DFT results

* Ta₂N(0001) grown on PtTe₂(0001): r2SCAN+rVV10 ideal work of separation 2.29 J m-2, shortest nearest-neighbor distance across the interface 2.70 Å, work function difference (Ta₂N minus PtTe₂) 0.401 eV